Relaxed structures from a DFT study of Ga on Al's site next to a vacancy of O in Al2O3 (C2/m)

They can include metastable forms and reference structures, such as a clean host or a free molecule. Learned potentials proposed many of the starting structures, and made any amorphous part.

A periodic cell (Al151GaO227), relaxed in r2SCAN:
379
Lattice="-2.7301 11.64 10.9047 -11.8089 -11.64 0 1.8093 -4.365 16.3571" pbc="T T T"
Al -2.116 -1.454 0.996
O -12.083 -10.183 1.317
O -6.178 -5.819 1.323
Al -5.241 -4.363 1.613
O -8.334 -7.276 2.131
O -2.434 -2.91 2.131
O -2.43 0.002 2.13
O -10.747 -11.641 3.31
O -10.745 -8.725 3.31
O -4.841 -4.365 3.321
O -4.839 -1.455 3.32
Al -7.936 -7.276 3.841
Al -7.935 -4.365 3.841
Al -2.033 -2.911 3.839
Al -2.029 0.002 3.838
Al -2.023 2.916 3.838
O -6.997 -5.82 4.128
O -6.997 -2.909 4.129
O -1.095 -1.456 4.122
O -1.092 1.458 4.121
Al -11.06 -10.182 4.444
Al -11.058 -7.274 4.454
Al -5.156 -5.82 4.456
Al -5.155 -2.91 4.457
Al -5.148 -0.001 4.457
O -9.232 -10.186 5.064
O -9.228 -7.273 5.086
O -9.229 -4.359 5.086
O -3.325 -2.911 5.088
O -3.319 -0.002 5.088
O -3.315 2.911 5.087
O -11.228 -11.647 5.799
O -11.222 -8.726 5.803
O -5.314 -7.277 5.819
O -11.217 -5.817 5.817
O -5.316 -4.366 5.818
O -5.313 -1.455 5.818
O -5.303 1.453 5.818
Al -9.402 -11.632 6.429
Al -3.483 -4.366 6.45
Al -9.392 -8.739 6.458
Al -9.389 -5.83 6.455
Al -9.388 -2.916 6.451
Al -3.479 -1.456 6.451
Al -3.472 1.453 6.453
Al -3.472 4.365 6.453
O -7.542 -8.731 6.775
O -7.546 -5.824 6.775
O -13.445 -4.365 6.778
O -7.546 -2.911 6.774
O -1.64 -1.455 6.775
O -7.543 0.002 6.774
O -1.634 1.454 6.774
O -1.635 4.364 6.775
Al -6.607 -7.277 7.065
Al -12.507 -5.822 7.068
Al -6.61 -4.368 7.064
Al -0.703 -2.91 7.065
Al -6.607 -1.458 7.064
Al -0.696 -0.001 7.064
Al -6.591 1.449 7.067
Al -0.692 2.908 7.065
O -9.721 -10.191 7.541
O -9.705 -7.287 7.584
O -3.799 -5.822 7.586
O -9.7 -4.372 7.585
O -3.8 -2.912 7.585
O -9.701 -1.456 7.583
O -3.796 -0.001 7.587
O -3.793 2.909 7.587
O -3.794 5.822 7.585
O -12.12 -8.726 8.773
O -6.195 -7.289 8.771
O -12.112 -5.821 8.775
O -6.214 -4.378 8.772
O -12.107 -2.911 8.774
O -0.306 -2.91 8.773
O -6.21 -1.464 8.772
O -0.307 -0.008 8.774
O -6.201 1.448 8.775
O -6.199 4.363 8.777
Ga -9.151 -10.475 9.322
Al -9.305 -7.355 9.294
Al -3.397 -5.821 9.294
Al -9.297 -4.402 9.294
Al -3.4 -2.913 9.293
Al -9.298 -1.472 9.292
Al -3.392 0 9.296
Al -9.295 1.447 9.293
Al -3.388 2.908 9.296
Al -3.395 5.822 9.294
Al -3.393 8.732 9.293
O -8.335 -8.784 9.589
O -8.371 -5.869 9.577
O -2.461 -4.367 9.583
O -8.367 -2.933 9.579
O -2.464 -1.46 9.584
O -8.362 -0.011 9.578
O -2.453 1.453 9.585
O -8.357 2.903 9.579
O -2.461 4.368 9.584
O -2.457 7.277 9.582
Al -6.526 -8.734 9.908
Al -12.426 -7.281 9.912
Al -6.53 -5.835 9.906
Al -12.423 -4.369 9.909
Al -6.526 -2.921 9.907
Al -12.422 -1.457 9.908
Al -0.623 -1.455 9.912
Al -6.52 -0.008 9.909
Al -0.597 1.456 9.904
Al -6.515 2.906 9.91
Al -6.516 5.82 9.911
O -10.603 -13.098 10.548
O -10.595 -7.287 10.543
O -4.691 -5.829 10.54
O -10.591 -4.373 10.541
O -4.695 -2.918 10.539
O -10.59 -1.459 10.538
O -4.69 -0.005 10.541
O -10.591 1.455 10.535
O -4.687 2.907 10.541
O -4.688 5.822 10.542
O -4.688 8.732 10.539
O -10.626 -10.189 10.588
O -6.664 -10.221 11.264
O -6.674 -7.288 11.274
O -12.584 -5.821 11.272
O -6.683 -4.375 11.269
O -12.582 -2.912 11.27
O -0.779 -2.913 11.273
O -6.682 -1.461 11.27
O -12.581 -0.001 11.267
O -0.793 -0.015 11.276
O -6.679 1.452 11.271
O -0.786 2.917 11.275
O -6.678 4.364 11.271
O -6.679 7.276 11.27
Al -10.772 -11.627 11.899
Al -10.752 -8.745 11.892
Al -4.845 -7.274 11.902
Al -10.75 -5.831 11.899
Al -4.851 -4.369 11.901
Al -10.75 -2.917 11.9
Al 1.058 -2.903 11.898
Al -4.852 -1.459 11.902
Al -10.75 -0.004 11.898
Al -4.849 1.453 11.904
Al -10.748 2.909 11.899
Al -4.847 4.364 11.904
Al -4.846 7.275 11.903
O -8.901 -11.64 12.172
O -8.904 -8.733 12.233
O -3.003 -7.278 12.228
O -8.908 -5.822 12.23
O -3.01 -4.367 12.23
O -8.909 -2.912 12.231
O -3.016 -1.46 12.234
O -8.908 -0.001 12.229
O -3.013 1.455 12.235
O -8.907 2.91 12.228
O -3.01 4.366 12.235
O -3.006 7.273 12.229
O -3.005 10.183 12.224
Al -7.972 -10.187 12.508
Al -7.973 -7.277 12.518
Al -2.067 -5.819 12.516
Al -7.973 -4.368 12.519
Al -2.072 -2.911 12.517
Al -7.972 -1.457 12.519
Al -13.877 0 12.509
Al -2.079 -0.003 12.519
Al -7.97 1.454 12.519
Al -2.071 2.909 12.519
Al -7.97 4.365 12.518
Al -2.067 5.818 12.518
Al -2.067 8.728 12.515
O -5.158 -8.734 13.039
O -11.062 -7.282 13.037
O -5.162 -5.823 13.039
O -11.064 -4.37 13.037
O -5.17 -2.915 13.039
O -11.064 -1.458 13.034
O 0.751 -1.45 13.038
O -5.169 -0.003 13.04
O -11.062 1.454 13.03
O -5.167 2.909 13.04
O -5.166 5.82 13.039
O -11.071 -10.188 13.057
O -7.568 -10.191 14.216
O -7.565 -7.276 14.225
O -1.667 -5.819 14.224
O -7.569 -4.366 14.227
O -13.476 -2.911 14.222
O -1.668 -2.91 14.224
O -7.571 -1.456 14.228
O -1.673 -0.001 14.226
O -7.57 1.455 14.227
O -1.671 2.91 14.228
O -7.569 4.365 14.226
O -1.667 5.82 14.226
Al -10.662 -13.093 14.745
Al -4.757 -8.731 14.749
Al -10.664 -7.278 14.743
Al -4.76 -5.82 14.747
Al -10.665 -4.368 14.744
Al 1.146 -4.363 14.744
Al -4.763 -2.911 14.745
Al -10.665 -1.456 14.741
Al -4.761 0 14.746
Al -10.663 1.454 14.737
Al -4.761 2.91 14.747
Al -4.762 5.82 14.746
Al -10.661 -10.185 14.755
O -9.723 -14.549 15.031
O -9.719 -11.641 15.03
O -9.722 -8.73 15.039
O -3.821 -7.275 15.034
O -9.725 -5.822 15.035
O -3.824 -4.365 15.035
O -9.727 -2.911 15.034
O -3.825 -1.456 15.036
O -9.726 -0.001 15.034
O -3.825 1.455 15.038
O -9.725 2.909 15.031
O -3.824 4.365 15.037
O -3.824 7.275 15.033
Al -7.881 -11.64 15.359
Al -7.883 -8.731 15.357
Al -1.979 -7.274 15.362
Al -7.885 -5.822 15.361
Al -1.98 -4.364 15.359
Al -7.887 -2.912 15.361
Al -13.794 -1.454 15.353
Al -1.981 -1.454 15.359
Al -7.886 0 15.361
Al -1.981 1.456 15.36
Al -7.886 2.911 15.361
Al -1.98 4.366 15.362
Al -1.982 7.276 15.36
O -6.049 -11.641 15.989
O -6.052 -8.731 15.991
O -11.957 -7.274 15.992
O -6.053 -5.818 15.994
O -11.957 -4.364 15.992
O -0.148 -4.364 15.989
O -6.055 -2.908 15.996
O -11.96 -1.456 15.982
O -0.148 -1.453 15.99
O -6.054 -0.001 15.997
O -0.149 1.456 15.996
O -6.054 2.908 15.995
O -6.055 5.819 15.993
O -8.04 -13.095 16.717
O -8.04 -10.185 16.72
O -8.041 -7.273 16.724
O -2.14 -5.818 16.722
O -8.043 -4.362 16.725
O -2.138 -2.908 16.722
O -8.046 -1.451 16.729
O -2.138 0.002 16.723
O -8.044 1.451 16.728
O -2.138 2.913 16.725
O -2.139 5.822 16.725
O -2.141 8.729 16.72
Al -12.119 -2.905 17.35
Al -6.21 -10.185 17.355
Al -6.213 -7.273 17.356
Al -12.116 -5.813 17.356
Al -6.213 -4.362 17.356
Al -0.306 -2.907 17.352
Al -6.21 -1.454 17.354
Al -0.306 0.005 17.354
Al -6.21 1.456 17.354
Al -0.306 2.916 17.356
Al -6.213 4.364 17.356
O -10.272 -11.636 17.675
O -10.272 -8.727 17.682
O -4.371 -7.273 17.682
O -10.273 -5.815 17.681
O -4.372 -4.362 17.685
O -10.275 -2.905 17.679
O -4.369 -1.454 17.686
O -10.287 0.004 17.682
O -4.369 1.456 17.686
O -4.372 4.364 17.685
O -4.372 7.275 17.681
Al -9.336 -13.093 17.962
Al -9.334 -10.182 17.968
Al -9.337 -7.271 17.968
Al -3.432 -5.818 17.97
Al -9.339 -4.36 17.967
Al -3.428 -2.909 17.97
Al -9.35 -1.447 17.961
Al -3.427 0.001 17.969
Al -9.345 1.454 17.963
Al -3.43 2.912 17.971
Al -3.434 5.821 17.97
O -6.527 -8.729 18.49
O -6.529 -5.816 18.492
O -12.426 -4.353 18.49
O -6.534 -2.904 18.496
O -0.62 -1.451 18.488
O -12.429 -1.45 18.475
O -6.521 -0.001 18.499
O -0.62 1.461 18.491
O -6.53 2.906 18.495
O -0.617 4.374 18.491
O -8.934 -10.178 19.676
O -8.938 -7.262 19.677
O -8.949 -4.34 19.679
O -3.019 -2.913 19.676
O -8.992 -1.411 19.686
O -3.026 0.001 19.677
O -8.954 1.421 19.682
O -3.021 2.916 19.677
O -3.03 5.823 19.678
Al -12.024 -7.251 20.199
Al -6.124 -5.819 20.199
Al -12.029 -4.318 20.199
Al -6.119 -2.91 20.201
Al -12.046 -1.352 20.191
Al -6.07 0.001 20.191
Al -0.213 1.468 20.197
Al -6.118 2.912 20.2
O -11.089 -8.713 20.486
O -11.094 -5.786 20.486
O -5.184 -4.364 20.488
O -11.109 -2.839 20.488
O -5.166 -1.465 20.488
O 0.72 0.009 20.481
O -5.166 1.466 20.488
O -5.185 4.367 20.488
Al -9.249 -8.724 20.813
Al -9.254 -5.808 20.811
Al -9.271 -2.895 20.817
Al -3.327 -1.458 20.814
Al -9.112 0.008 20.847
Al -3.327 1.461 20.814
Al -3.34 4.37 20.813
Al -3.347 7.279 20.814
O -7.422 -5.806 21.441
O -7.424 -2.888 21.438
O -7.36 -0.004 21.446
O -1.505 1.46 21.445
O -7.417 2.892 21.443
O -1.508 4.374 21.446
O -1.513 7.284 21.446
O -9.408 -7.267 22.175
O -9.412 -4.347 22.174
O -9.407 -1.419 22.162
O -3.493 0.001 22.174
O -3.494 2.915 22.175
O -3.503 5.822 22.176
Al -7.576 -4.368 22.805
Al -7.548 -1.464 22.82
Al -7.548 1.463 22.824
Al -1.665 2.914 22.808
Al -1.67 5.825 22.805
O -11.637 -5.82 23.134
O -11.634 -2.909 23.131
O -5.716 -1.459 23.137
O -5.716 1.456 23.138
Al -10.7 -7.275 23.424
Al -10.703 -4.365 23.425
Al -10.705 -1.452 23.417
Al -4.778 -0.001 23.426
Al -4.782 2.915 23.424
O -7.889 -2.909 23.94
O -7.869 -0.003 23.939
O -1.985 4.369 23.943
O -1.983 7.279 23.941
O -10.295 -4.365 25.129
O -10.298 -1.451 25.121
O -4.391 2.911 25.132
Al -7.482 -0.004 25.653
O -6.548 1.454 25.937
O -0.645 5.822 25.937
Al -10.613 -2.91 26.262

A periodic cell (Al151GaO227, charge -1, net moment 1 μB), relaxed in r2SCAN:
379
Lattice="-2.7301 11.64 10.9047 -11.8089 -11.64 0 1.8093 -4.365 16.3571" pbc="T T T"
Al -2.116 -1.453 0.993
O -6.178 -5.821 1.326
Al -5.239 -4.366 1.615
O -8.332 -7.276 2.129
O -2.434 -2.908 2.131
O -2.43 0.003 2.128
O -10.752 -11.641 3.303
O -10.75 -8.719 3.298
O -4.837 -4.366 3.322
O -4.833 -1.457 3.32
Al -7.931 -7.276 3.837
Al -7.933 -4.366 3.843
Al -2.029 -2.908 3.839
Al -2.025 0.004 3.837
Al -2.027 2.919 3.838
O -6.993 -5.82 4.126
O -6.991 -2.912 4.129
O -1.093 -1.455 4.12
O -1.091 1.461 4.115
Al -11.053 -10.179 4.437
Al -11.067 -7.273 4.447
Al -5.153 -5.821 4.459
Al -5.15 -2.911 4.458
Al -5.148 -0.001 4.457
O -9.23 -10.181 5.032
O -9.227 -7.267 5.076
O -9.226 -4.364 5.087
O -3.32 -2.912 5.087
O -3.317 0.001 5.086
O -3.32 2.913 5.086
O -11.228 -11.651 5.793
O -11.233 -8.705 5.777
O -5.311 -7.274 5.82
O -11.221 -5.812 5.815
O -5.311 -4.367 5.82
O -5.305 -1.458 5.818
O -5.304 1.452 5.818
Al -9.397 -11.631 6.448
Al -9.386 -8.718 6.425
Al -9.388 -5.826 6.454
Al -3.478 -4.364 6.452
Al -9.382 -2.917 6.45
Al -3.472 -1.453 6.452
Al -3.469 1.457 6.451
Al -3.475 4.367 6.451
O -7.538 -8.73 6.757
O -7.543 -5.827 6.773
O -13.45 -4.364 6.777
O -7.537 -2.919 6.776
O -1.635 -1.451 6.772
O -7.527 -0.013 6.78
O -1.63 1.461 6.769
O -1.637 4.365 6.774
Al -6.607 -7.282 7.069
Al -12.511 -5.82 7.067
Al -6.605 -4.376 7.067
Al -0.697 -2.905 7.066
Al -6.596 -1.468 7.067
Al -0.689 0.006 7.066
Al -6.594 1.444 7.067
Al -0.682 2.912 7.063
O -9.754 -10.142 7.463
O -9.708 -7.276 7.576
O -3.797 -5.82 7.586
O -9.697 -4.371 7.586
O -3.795 -2.911 7.586
O -9.689 -1.466 7.588
O -3.789 0.002 7.588
O -3.795 2.912 7.586
O -3.799 5.825 7.584
O -12.13 -8.717 8.777
O -6.204 -7.298 8.775
O -12.119 -5.815 8.776
O -6.213 -4.387 8.775
O -12.111 -2.909 8.773
O -0.308 -2.912 8.771
O -6.202 -1.473 8.776
O -0.336 0.009 8.779
O -6.201 1.445 8.777
O -6.201 4.363 8.776
Ga -9.278 -10.473 9.284
Al -9.312 -7.362 9.291
Al -3.399 -5.824 9.296
Al -9.297 -4.405 9.295
Al -3.39 -2.912 9.295
Al -9.291 -1.477 9.295
Al -3.38 -0.002 9.297
Al -9.281 1.439 9.304
Al -3.393 2.915 9.295
Al -3.4 5.829 9.292
Al -3.395 8.738 9.29
O -8.36 -8.798 9.578
O -8.376 -5.874 9.578
O -2.459 -4.371 9.583
O -8.362 -2.939 9.583
O -2.455 -1.462 9.587
O -8.351 -0.021 9.592
O -2.464 1.461 9.593
O -8.352 2.902 9.59
O -2.469 4.377 9.584
O -2.461 7.283 9.582
Al -6.548 -8.768 9.907
Al -12.433 -7.274 9.919
Al -6.535 -5.85 9.909
Al -12.426 -4.365 9.911
Al -6.521 -2.93 9.91
Al -12.422 -1.454 9.906
Al -0.59 -1.449 9.908
Al -6.511 -0.014 9.91
Al -0.613 1.467 9.92
Al -6.513 2.904 9.91
Al -6.518 5.82 9.91
O -10.605 -7.271 10.545
O -4.693 -5.83 10.54
O -10.593 -4.367 10.541
O -4.69 -2.923 10.539
O -10.588 -1.459 10.538
O -4.685 -0.008 10.54
O -10.587 1.453 10.533
O -4.69 2.911 10.543
O -4.692 5.826 10.542
O -4.689 8.733 10.537
O -10.578 -13.099 10.558
O -10.691 -10.134 10.648
O -6.668 -10.19 11.283
O -6.682 -7.284 11.276
O -12.59 -5.807 11.274
O -6.683 -4.376 11.271
O -12.583 -2.907 11.271
O -0.775 -2.915 11.269
O -6.676 -1.464 11.272
O -12.58 0 11.265
O -0.801 -0.02 11.281
O -6.676 1.45 11.273
O -0.819 2.952 11.286
O -6.678 4.366 11.274
O -6.679 7.277 11.271
Al -10.774 -11.62 11.897
Al -10.775 -8.739 11.912
Al -4.852 -7.286 11.897
Al -10.752 -5.828 11.898
Al -4.848 -4.375 11.898
Al -10.749 -2.915 11.902
Al 1.068 -2.888 11.885
Al -4.848 -1.463 11.902
Al -10.748 -0.004 11.896
Al -4.849 1.452 11.904
Al -10.749 2.909 11.896
Al -4.853 4.368 11.906
Al -4.848 7.277 11.902
O -8.905 -11.64 12.187
O -8.923 -8.725 12.248
O -3.006 -7.277 12.229
O -8.912 -5.819 12.234
O -3.007 -4.367 12.23
O -8.907 -2.911 12.23
O -3.016 -1.462 12.239
O -8.905 -0.001 12.229
O -3.018 1.454 12.242
O -8.905 2.909 12.228
O -3.023 4.376 12.243
O -3.009 7.278 12.231
O -3.006 10.185 12.22
Al -7.982 -10.18 12.5
Al -7.979 -7.278 12.518
Al -2.067 -5.821 12.514
Al -7.972 -4.368 12.52
Al -2.064 -2.911 12.513
Al -7.969 -1.457 12.519
Al -13.878 0.002 12.505
Al -2.078 -0.004 12.523
Al -7.968 1.454 12.52
Al -2.09 2.917 12.528
Al -7.97 4.364 12.521
Al -2.07 5.823 12.521
Al -2.067 8.732 12.517
O -5.153 -8.736 13.042
O -11.073 -7.269 13.046
O -5.161 -5.827 13.037
O -11.065 -4.365 13.038
O -5.167 -2.919 13.036
O -11.061 -1.455 13.035
O 0.742 -1.447 13.043
O -5.167 -0.005 13.039
O -11.057 1.454 13.024
O -5.168 2.91 13.041
O -5.171 5.826 13.041
O -11.093 -10.186 13.083
O -7.576 -10.186 14.215
O -7.568 -7.273 14.227
O -1.666 -5.821 14.223
O -7.567 -4.366 14.227
O -13.476 -2.908 14.223
O -1.668 -2.91 14.224
O -7.564 -1.456 14.225
O -1.68 0.001 14.231
O -7.566 1.455 14.227
O -1.681 2.915 14.234
O -7.566 4.365 14.227
O -1.67 5.824 14.229
Al -10.662 -13.091 14.743
Al -4.756 -8.734 14.747
Al -10.665 -7.273 14.749
Al -4.759 -5.823 14.743
Al -10.664 -4.364 14.747
Al 1.146 -4.358 14.736
Al -4.759 -2.913 14.741
Al -10.662 -1.454 14.745
Al -4.76 -0.002 14.745
Al -10.655 1.454 14.73
Al -4.762 2.912 14.748
Al -4.76 5.824 14.747
Al -10.661 -10.183 14.767
O -9.723 -14.547 15.033
O -9.72 -11.64 15.041
O -9.724 -8.725 15.048
O -3.82 -7.277 15.036
O -9.724 -5.819 15.037
O -3.821 -4.368 15.032
O -9.722 -2.91 15.029
O -3.825 -1.458 15.034
O -9.719 -0.001 15.03
O -3.827 1.456 15.038
O -9.719 2.911 15.022
O -3.827 4.368 15.038
O -3.821 7.278 15.033
Al -7.881 -11.64 15.349
Al -7.884 -8.731 15.355
Al -1.979 -7.275 15.359
Al -7.884 -5.82 15.363
Al -1.979 -4.364 15.357
Al -7.882 -2.91 15.362
Al -1.982 -1.454 15.359
Al -13.787 -1.449 15.358
Al -7.882 -0.002 15.364
Al -1.984 1.458 15.363
Al -7.884 2.909 15.365
Al -1.982 4.371 15.367
Al -1.976 7.283 15.367
O -6.049 -11.641 15.989
O -6.051 -8.733 15.992
O -11.959 -7.272 15.995
O -6.049 -5.823 15.993
O -11.955 -4.364 15.993
O -0.148 -4.363 15.986
O -6.049 -2.913 15.989
O -11.956 -1.452 15.981
O -0.149 -1.451 15.99
O -6.05 0 15.992
O -0.153 1.459 16.003
O -6.053 2.911 15.995
O -6.052 5.821 15.994
O -8.039 -13.095 16.715
O -8.04 -10.185 16.722
O -8.039 -7.275 16.727
O -2.137 -5.82 16.72
O -8.036 -4.368 16.725
O -2.138 -2.909 16.721
O -8.037 -1.456 16.721
O -2.141 0.003 16.726
O -8.042 1.454 16.725
O -2.142 2.917 16.729
O -2.139 5.825 16.727
O -2.135 8.734 16.723
Al -6.211 -10.186 17.353
Al -6.21 -7.276 17.355
Al -12.113 -5.805 17.36
Al -6.204 -4.368 17.352
Al -12.107 -2.889 17.376
Al -0.307 -2.905 17.35
Al -6.207 -1.458 17.355
Al -0.311 0.008 17.357
Al -6.211 1.454 17.357
Al -0.31 2.92 17.359
Al -6.212 4.365 17.357
O -10.276 -14.547 17.669
O -10.277 -11.633 17.674
O -10.276 -8.726 17.684
O -4.367 -7.277 17.682
O -10.27 -5.817 17.681
O -4.362 -4.369 17.678
O -10.259 -2.913 17.673
O -4.364 -1.455 17.679
O -10.27 -0.005 17.691
O -4.368 1.458 17.683
O -4.371 4.369 17.684
O -4.369 7.279 17.68
Al -9.339 -13.09 17.953
Al -9.336 -10.181 17.967
Al -9.336 -7.272 17.972
Al -3.427 -5.823 17.97
Al -9.329 -4.365 17.975
Al -3.43 -2.911 17.969
Al -9.326 -1.46 17.978
Al -3.433 0.002 17.972
Al -9.343 1.454 17.973
Al -3.434 2.914 17.974
Al -3.432 5.825 17.972
O -6.524 -8.731 18.491
O -6.52 -5.822 18.491
O -12.424 -4.353 18.492
O -6.504 -2.918 18.484
O -0.623 -1.45 18.487
O -12.387 -1.448 18.493
O -6.512 -0.001 18.488
O -0.627 1.465 18.492
O -6.524 2.91 18.491
O -0.62 4.377 18.493
O -8.939 -10.177 19.675
O -8.939 -7.27 19.68
O -8.925 -4.37 19.681
O -3.025 -2.91 19.676
O -8.819 -1.501 19.658
O -3.03 0.001 19.679
O -8.92 1.426 19.675
O -3.031 2.912 19.68
O -3.034 5.821 19.679
Al -12.026 -7.241 20.2
Al -6.121 -5.821 20.2
Al -12.019 -4.293 20.201
Al -6.124 -2.914 20.197
Al -11.914 -1.238 20.232
Al -6.123 -0.006 20.198
Al -0.224 1.474 20.198
Al -6.132 2.906 20.201
O -11.096 -8.709 20.486
O -11.096 -5.781 20.487
O -5.178 -4.369 20.484
O -11.073 -2.845 20.486
O -5.182 -1.46 20.486
O 0.71 0.016 20.475
O -5.187 1.453 20.487
O -5.19 4.361 20.487
Al -9.253 -8.726 20.816
Al -9.253 -5.814 20.818
Al -9.244 -2.911 20.818
Al -3.342 -1.456 20.814
Al -9.22 -0.054 20.804
Al -3.346 1.457 20.815
Al -3.347 4.369 20.814
Al -3.342 7.282 20.813
O -7.411 -5.83 21.447
O -1.515 1.461 21.446
O -7.421 2.901 21.448
O -1.514 4.372 21.445
O -1.511 7.281 21.442
O -7.395 -2.937 21.459
O -7.404 -0.011 21.455
O -9.409 -7.275 22.178
O -9.399 -4.377 22.181
O -9.353 -1.512 22.218
O -3.5 0.001 22.176
O -3.504 2.913 22.176
O -3.504 5.821 22.174
Al -7.563 -4.374 22.808
Al -7.556 -1.475 22.826
Al -7.576 1.445 22.808
Al -1.672 2.917 22.805
Al -1.669 5.833 22.801
O -11.638 -5.821 23.135
O -11.634 -2.914 23.14
O -5.717 -1.463 23.14
O -5.729 1.451 23.136
Al -10.702 -7.275 23.423
Al -10.697 -4.366 23.419
Al -10.696 -1.456 23.402
Al -4.79 -0.002 23.424
Al -4.798 2.909 23.422
O -1.988 4.372 23.94
O -1.986 7.284 23.936
O -7.858 -2.933 23.958
O -7.871 -0.009 23.95
O -10.295 -4.367 25.127
O -10.302 -1.451 25.117
O -4.396 2.91 25.13
Al -7.48 -0.007 25.655
O -6.548 1.452 25.945
O -0.647 5.826 25.936
Al -10.61 -2.907 26.253
